Computed values

- EtOH adsorbed on hydroxylated wurtzite ZnO(0001), with 5.6 bridging OH per nm², coverage 0.92 per nm², intact: r2SCAN+rVV10 (remark: the slab has an unscreened polarization field; at best metastable, as a reacted form is lower in r2SCAN+rVV10; a bond of the surface opens) shortest bond from adsorbate O to surface Zn 2.04 Å, shortest hydrogen bond (O-H···O, from the adsorbate's H to the acceptor) 1.33 Å, largest change in O-H bond length on adsorption 0.146 Å